Simulation summary

MnRhPtAl (F-43m, no. 216), on the lattice of MnCoPtAl
functional: r2SCAN+rVV10
calculated band gap: 0.00 eV

CdZn4S2Te3 (R3m, no. 160)
functional: optB88-vdW
mean atomic volume: 27.3 Å³/atom

ScCu2GaO4 (P-3m1, no. 164)
functional: mBJ
electron band mass: 0.58 mₑ

Ni3CuSn2 (P6/mmm, no. 191)
functional: WC
density of electronic states g(E) within roughly 0.2 eV on either side of the Fermi level: 0.525 states/eV per atom